triclinic AgCoPO$_{4}$ in P$\bar{1}$, (100) surface plane, O termination above O and AgP, from the bulk band edges
functional: r2SCAN+U
ionization potential (IP): 6.6 eV

monoclinic HfO$_{2}$ in P2$_{1}$/c, indium–calcium complex (In$_{Hf}$–Ca$_{Hf}$)
functional: hybrid DFT (HSE06)
remark: the host may rearrange around Ca_Hf–In_Hf(-1)
transition level ε(-/3-) measured from the VBM: 1.67 eV
transition level ε(-/3-) measured down from the CBM: 4.02 eV

cubic diamond (C), nitrogen–vacancy centre (Vac$_{C}$–N$_{C}$)
functional: hybrid DFT (HSE06)
remark: shallow levels aren't counted
highest stable charge state q$_{max}$: 1 e
minimum stable defect charge q: -2 e

SrWON2 in P1, C on O's site, site 1a at 0.25 0.75 0.27
functional: r2SCAN with HSE06 band edges
number of unpaired electrons per defect of charge +4: 0.00
number of unpaired electrons per defect of charge +3: 1
number of unpaired electrons per defect of charge -2: 0.00